Computed values

## bare W(110), B atom (in BCl; bonded to Cl, and to 4 W of the surface) of reacted BCl3 (split into BCl (on W) and 2 × Cl (on W)), coverage 0.88 per nm²
r²SCAN+rVV10 results
remark: other products may be lower
bonded B–Cl distance: 1.78 Å
closest B–W contact distance to the surface: 2.20 Å
maximum B–W bond distance to the substrate: 2.54 Å
vertical offset Δz from the highest non-H atom of the pre-adsorption surface: 1.5 Å

## surface-hydroxylated (0001) α-Al2O3 (areal density of bridging OH = 15.3 nm⁻²), B atom (in BCl; bonded to Cl, and to 2 O of the surface) of the adsorbed product of the step O-H* + O-BCl2* → (O)2BCl* + HCl (earlier: BCl3 binds at O-H and loses Cl as HCl), coverage 0.73 per nm²
r²SCAN+rVV10 results
remark: the product may have lower forms
bonded B–Cl distance: 1.79 Å
closest B–O contact distance to the surface: 1.34 Å
maximum B–O bond distance to the substrate: 1.37 Å
vertical offset Δz from the highest non-H atom of the pre-adsorption surface: 0.7 Å

## β-Si3N4(0001) with 6.0 NH2 and 6.0 NH per nm², B atom (in BCl2; bonded to 2 Cl, and to N of the surface) of the adsorbed product of the step N-H* + BCl3 → N-BCl2* + HCl, coverage 0.67 per nm²
r²SCAN+rVV10 results
remark: the product may have lower forms
bonded B–Cl distance: 1.78 Å
d(B–N_surf): 1.38 Å
vertical offset Δz from the highest non-H atom of the pre-adsorption surface: 1.3 Å